{"formula": "ilmenite CdSnO3", "sg": "R-3", "case": "on the lattice of CaSnO3", "xc": "PBEsol", "calculated band gap [eV]": 0.97, "experiment": "unstrained CdSnO3 (ilmenite, R-3): band gap 3.07 eV"}
{"formula": "ordered TiTe1.5S0.5", "case": "two-dimensional crystal, in the Mo2Te3S lattice", "xc": "PBEsol", "calculated band gap [eV]": 0.00}
{"formula": "GaIn2PAs2", "sg": "Imm2, orthorhombic", "case": "(100) in-plane biaxial strain of +1.5%", "xc": "r2SCAN", "calculated band gap [eV]": 0.22}
{"formula": "Sr2LaBiO6", "sg": "P4/mmm", "xc": "vdW-DF2", "calculated band gap [eV]": 0.00}